DFT results

- monoclinic Mn(SO4)(OH) in C2/c, monoclinic: PBE calculated minimum direct band gap 1.12 eV